| compound | symmetry | case | functional | remark | result |
|---|---|---|---|---|---|
| Ag3Ru2SbS6O24 | #1 | - | r2SCAN+U | the magnetic order is undecided | net magnetization 0.00 μ_B/atom |
| CoS | #216 | - | r2SCAN+rVV10 | - | G-modulus 36 GPa; elastic modulus 93 GPa |
| Co16Nb15TiGe12Si4 | #6 | (010) facet | r2SCAN meta-GGA | - | γ_surf 2.50 J/m^2 |
| W2TaTi | #225 | - | r2SCAN meta-GGA | - | G-modulus 83 GPa; elastic modulus 222 GPa |
| SnZr18As9Te17 | #156 | - | r2SCAN meta-GGA | the magnetic order is undecided | net magnetization 0.03 μ_B/atom |
| Na2SiB3 | R-3m | - | HSE06 hybrid DFT | - | calculated band gap Eg 1.56 eV |
| GaZn2MgLiO5 | #5 | - | r2SCAN+U, scaled to measurement | - | photoluminescence (PL) emission energy of divalent manganese from r2SCAN with a Hubbard U correction 2.45 eV |
| VTiP4 | #8 | - | r2SCAN meta-GGA | - | B0 141 GPa |